amorphous Al₂O₃ surface with an OH density of 7.2 nm⁻², reaction [C4H12NSi]* + Mo(cht)(CO)3 → [C4H12NSi]Mo(cht)(CO)2* + CO (Mo(cht)(CO)3 = tricarbonyl(cycloheptatriene)molybdenum) at a full inhibitor layer of bis(dimethylamino)dimethylsilane (bound by SiMe2(NMe2)2 + H* → SiC4H12N* + C2H7N; 1.8 per nm²), 1.11 nm² cell, gas at 10 Pa by transition-state theory on ωB97M-V//r2SCAN+rVV10 (remark: not checked against measurements; a spectator ligand has slipped on or left its metal; an unconfirmed saddle; one patch of a glass that a learned potential made; the slab has a lower form; with estimated vibrations) -> Arrhenius activation energy of the reaction from the adsorbed state (250 °C) 1.56 eV, log10 of the rate constant of the reaction from the adsorbed state in s⁻¹ (250 °C) -3.2, log10 of the reverse rate constant in s⁻¹ (250 °C) 8.8, log10 of the reaction probability per collision (250 °C) -15.1